Computed values

orthorhombic CaGa₂Al (Pnma, No. 62), neutral antisite Ga on the Al sublattice (GaAl), supercell of 32 atoms; HSE06 hybrid DFT; density of states within about 0.4 eV of the Fermi level: 0.254 states/eV per atom
BaGa2O4 (Ama2), neutral Ba vacancy, 42-atom cell; DD-r2SCANH; theoretical gap between filled and empty levels: 4.128 eV; net spin moment of the cell: 2 μB; largest spin moment on one atom: 0.758 μB
delafossite LaCuO₂, Cu-site Bi (BiCu), substitution level 1/8; vdW-DF-cx; net spin moment of the cell: 1.996 μB
InSeS (P21/c), Cd substituting for In, 1 in 8; r2SCAN+D3(BJ); substitution energy: 1.16 eV
tetragonal Ba₄Sr₅Ir (I4/mmm, No. 139), neutral Ba vacancy (VBa), supercell of 30 atoms; DFT (PBEsol); density of states within about 0.4 eV of the Fermi level: 1.165 states/eV per atom
Rb2CdSbH (P21/m), (010) surface, 7.1 Å film; HSE06 hybrid DFT; theoretical smallest direct gap: 1.528 eV
monoclinic Sc₈C₂N₃ (C2/m, No. 12); DFT-LDA (remark: doubtful: it includes the strain energy of another functional's geometry); formation energy: -1.43 eV per atom
tetragonal SrZnIn₂Sn (I4mm, No. 107); PET-OMat-S (machine-learned potential); bulk modulus: 38 GPa